DFT results

| Formula | Case | Functional | Remark | ¹⁷⁷Hf HFC principal value A_ii (lowest in magnitude) [MHz] | ¹⁷⁷Hf A-tensor eigenvalue of intermediate magnitude [MHz] | Hafnium-177 hyperfine interaction tensor eigenvalue farthest from zero [MHz] |
|---|---|---|---|---|---|---|
| baddeleyite-type HfO2 | beryllium-for-hafnium substitution, charge -1, spin 1/2, about C1 symmetry, nucleus: Hf with 7 O at 2.02 to 2.25 Å, 4.23 Å from the atom with the most spin | HSE06 hybrid DFT | this charge is never the stable one; the isotropic part lacks core polarization | 25.2 | 25.4 | 40.2 |